Calculations on the pure-edge Lomer dislocation with b = a/2⟨110⟩ in GaP (#216) (Burgers vector 1/2⟨110⟩, line along ⟨110⟩, glide plane (001), core structure: 5/7 ring, dipole array with cores 19 Å apart) with r2SCAN (remark: not checked against measurements; the crystal between the cell's cores is strongly sheared) yield a min. bond angle (Ga core) of 99 deg, a max. bond angle, Ga dislocation core of 133 deg, a minimum Voronoi atomic volume deviation from the bulk value in the Ga dislocation core of -10.6 % and a most positive relative deviation of an atom's Voronoi cell volume from its bulk value at the Ga core of 24.3 %.

Calculations on the screw-oriented perfect dislocation in InP (#216) (Burgers vector 1/2⟨110⟩, line along ⟨110⟩, core structure: shuffle set, in the middle of a six-membered ring, dipole array with cores 20 Å apart) with r2SCAN (remark: not checked against measurements) yield a most acute bond angle at the dislocation core of 90 deg, a widest bond angle at the dislocation core of 133 deg, a minimum relative change in atomic Voronoi volume at the dislocation core, relative to bulk of -3.0 % and a max. ΔV/V_bulk of the atomic Voronoi cells at the core of 1.0 %.